| Compound | Symmetry | Case | Method | Remark | Surface formation energy [J/m²] |
|---|---|---|---|---|---|
| Hf8Ni4N (103) | Imma | NM calculation | r²SCAN | - | 2.29 |
| B2 LuMg | Pm-3m | (210) surface | r²SCAN | - | 1.18 |
| Zr3ON (131) | C2/m | - | r²SCAN | - | 1.47 |
| ordered Ta0.5Nb0.5 (210) | Pm-3m | - | r²SCAN | - | 2.55 |
| SnGeO3 (0001) | R-3 | - | r²SCAN+rVV10 | - | 0.14 |
| SrYCuS3 | Pnma | (001) surface | r²SCAN+rVV10 | - | 0.88 |
| V5C2 (111) | C2/m | - | r²SCAN | - | 3.01 |
| LiInO2 | I41/amd | (100) surface | r²SCAN+rVV10 | - | 1.06 |
| Na5Ag2Tl5 | R-3m | (0001) surface | r²SCAN | - | 0.41 |
| K2NaMoF6 (111) | Fm-3m | - | r²SCAN+U | perhaps lowered by a distortion | 0.49 |
| Pd3C (11-23) | R-3c | - | r²SCAN | - | 1.46 |
| Fe5B2 (111) | C2/c | - | r²SCAN | - | 2.59 |